First-principles data

| formula | symmetry | case | theory | remark | result |
|---|---|---|---|---|---|
| non-crystalline SiCN hydrogenated to 21 at.% H (cell formula Si₄₆N₃₂C₂₆H₂₈) | - | one H2 molecule, site of lowest insertion energy in one supercell, nearest atom of the unperturbed glass 2.6 Å from its center, tightest contact H–H 2.51 Å | r²SCAN on r²SCAN+rVV10 geometries | not checked against measurements; the glass is a bond-switching model; for the intact gas, which may also react with the glass | solution energy (from the free gas, negative if bound) -0.06 eV |
| CuAl₂ intermetallic | I4/mcm | substitutional ruthenium on the aluminum site, Δμ_i ≤ 0 and vacancy E_f ≥ 0 as the only bounds on the rich limits, no limits from other compounds | optB86b-vdW on r²SCAN geometries | not checked against measurements | solution energy (Cu-rich, Ru from bulk Ru) 0.03 eV; solution energy (Al-rich, Ru from bulk Ru) 0.27 eV |
| non-crystalline SiCN hydrogenated to 39 at.% H (cell formula Si₃₆N₂₂C₂₈H₅₄) | - | one N2 molecule, site of lowest insertion energy in one supercell, nearest atom of the unperturbed glass 3 Å from its center, tightest contact N–H 2.77 Å | PBE0-D3(BJ) on r²SCAN+rVV10 geometries | not checked against measurements; the glass is a bond-switching model | solution energy (from the free gas, negative if bound) -0.31 eV |
| hydrogenated amorphous silicon-carbon alloy (a-SiC:H) with 42 at.% H (model composition Si₄₀C₄₄H₆₀) | - | one triplet O2 molecule, site of lowest insertion energy in one supercell, nearest atom of the unperturbed glass 2.45 Å from its center, tightest contact O–H 2.41 Å | r²SCAN on r²SCAN+rVV10 geometries | not checked against measurements; the glass is a bond-switching model; the search can miss sites where the gas takes an electron or reacts | solution energy (from the free gas, negative if bound) -0.03 eV |